DFT results

| crystal | case | theory | remark | Fermi level, counted upwards from the conduction band minimum, at which the ion takes two electrons and parts into a neutral O vacancy and a distant ion (charge +1) [eV] |
|---|---|---|---|---|
| substitutional Cl on the O site in amorphous In-Zn-O (In:Zn = 1:5) | mean over sites | hybrid DFT (HSE06) | a learned potential made the glass; not checked against measurements; the sites that gave a value needn't be typical; some of the neutral vacancies are shallow in r2SCAN, and may ionise in a larger cell | 0.87 |
| F on O's site in amorphous Ga-Zn oxide (Ga:Zn = 1:1) | at an O site originally bonded to Ga at 1.92 Å, Ga at 1.96 Å, Zn at 2.00 Å, Zn at 2.21 Å | DFT (r2SCAN) | a learned potential made the glass; not checked against measurements; one site in one model | 0.70 |
| F on O's site in amorphous In-Zn oxide (In:Zn = 1:2) | at an O site originally bonded to Zn at 1.95 Å, Zn at 1.98 Å, In at 2.17 Å, In at 2.28 Å | HISS | a learned potential made the glass; not checked against measurements; one site in one model; may include the glass's own relaxation | 0.60 |
| F_O in amorphous In-Ga-Zn-O (In:Ga:Zn = 3:1:2) | at an O site originally bonded to Ga at 1.80 Å, In at 2.07 Å, In at 2.24 Å | hybrid DFT (HSE06) | a learned potential made the glass; not checked against measurements; one site in one model | 0.36 |
| F on O's site in amorphous In-Ga-Zn oxide (In:Ga:Zn = 2:1:2) | mean over sites | hybrid DFT (HSE06) | a learned potential made the glass; not checked against measurements; some of the neutral vacancies are shallow in r2SCAN, and may ionise in a larger cell | 0.75 |
| F_O in amorphous In-Ga-Zn-O (In:Ga:Zn = 2:1:1) | at an O site originally bonded to In at 2.10 Å, In at 2.17 Å, In at 2.19 Å, In at 2.38 Å | HISS | a learned potential made the glass; not checked against measurements; one site in one model | 0.27 |
| substitutional F on the O site in amorphous In-Ga-O (In:Ga = 2:1) | at an O site originally bonded to Ga at 1.87 Å, Ga at 1.89 Å, In at 2.41 Å, In at 2.47 Å | HSE06 (relaxed in HSE06) | a learned potential made the glass; not checked against measurements; one site in one model; includes a lasting rearrangement of the glass | 0.94 |
| F_O in low-density a-InGaZnO4 (5.24 g/cm³) | at an O site originally bonded to Ga at 1.82 Å, Zn at 1.90 Å, In at 2.11 Å | HISS | a learned potential made the glass; not checked against measurements; one site in one model | -0.14 |
| substitutional F on the O site in amorphous Ga-Zn-O (Ga:Zn = 1:5) | at an O site originally bonded to Ga at 1.82 Å, Zn at 1.96 Å, Zn at 2.02 Å, Zn at 2.38 Å | HSE06 (relaxed in HSE06) | a learned potential made the glass; not checked against measurements; one site in one model | 0.14 |
| F_O in amorphous In-Ga-Zn-O (In:Ga:Zn = 2:1:3) | at an O site originally bonded to Zn at 1.98 Å, Zn at 2.02 Å, In at 2.07 Å, In at 2.23 Å | hybrid DFT (HSE06) | a learned potential made the glass; not checked against measurements; one site in one model | 0.34 |
| F on O's site in amorphous Ga-Zn oxide (Ga:Zn = 1:2) | at an O site originally bonded to Ga at 1.77 Å, Zn at 1.90 Å, Zn at 1.96 Å | DD-PBE0 | a learned potential made the glass; not checked against measurements; one site in one model | -0.55 |
| substitutional F on the O site in amorphous Ga-Zn-O (Ga:Zn = 5:1) | at an O site originally bonded to Ga at 1.84 Å, Ga at 1.86 Å, Zn at 2.03 Å | HISS | a learned potential made the glass; not checked against measurements; one site in one model; it settled at another place or with other bonds | -0.43 |
| substitutional F on the O site in amorphous In-Zn-O (In:Zn = 2:1) | mean over sites | HSE06 (relaxed in HSE06) | a learned potential made the glass; not checked against measurements; the sites that gave a value needn't be typical; some of the neutral vacancies are shallow in r2SCAN, and may ionise in a larger cell | 0.83 |
| F on O's site in amorphous In-Ga-Zn oxide (In:Ga:Zn = 4:1:1) | at an O site originally bonded to In at 2.12 Å, In at 2.15 Å, In at 2.17 Å, In at 2.20 Å | HSE06 (relaxed in HSE06) | a learned potential made the glass; not checked against measurements; one site in one model | 0.86 |
| Cl_O in amorphous In-Ga-Zn-O (In:Ga:Zn = 1:1:4) | mean over sites | HISS | a learned potential made the glass; not checked against measurements; the sites that gave a value needn't be typical | 0.08 |
| Cl_O defect in amorphous Ga2O3 | at an O site originally bonded to Ga at 1.90 Å, Ga at 1.90 Å, Ga at 1.98 Å | hybrid DFT (HSE06) | a learned potential made the glass; not checked against measurements; one site in one model | -0.21 |
| substitutional F on the O site in amorphous In-Ga-O (In:Ga = 1:2) | at an O site originally bonded to Ga at 1.88 Å, Ga at 1.91 Å, Ga at 1.95 Å | HISS | a learned potential made the glass; not checked against measurements; one site in one model | 0.47 |